Simulation summary

At the r²SCAN level, Mg₄Ni₅Sb₄ (R3m) shows a density of states at the Fermi energy of 0.45 per eV per atom. According to r²SCAN, Co2Ni3 (I4/mmm) has a density of states at the Fermi energy of 0.73 per eV per atom. At the r2SCAN+rVV10 level, Y₁₀Bi₃Te₃ (P6̄2m) shows a density of states at the Fermi energy of 0.46 per eV per atom. According to r²SCAN, Ti₃PdN (Imma) has a density of states at the Fermi energy of 0.58 per eV per atom.